DFT results

| Compound | System | Method | Remark | avg. bond length (stretching bonds) [angstrom] |
|---|---|---|---|---|
| amorphous SiO2 surface carrying 4.1 × 10¹⁴ OH/cm² | band of the Si-O stretch of O bonded to Hf and Si (the lower in wavenumber of 2 such; one mode per cell) at the reacting site after the step (O)2Hf(NEtMe)2* + H2O → (O)2Hf(NEtMe)(OH)* + HNEtMe (earlier: Hf(NEtMe)4 binds at O-H and loses NEtMe as HNEtMe, then the grafted group loses NEtMe as HNEtMe to another O-H), A_cell = 1.5 nm² | rev-vdW-DF2 | one small patch, and a learned potential made the glass; the product may have lower forms | 1.615 |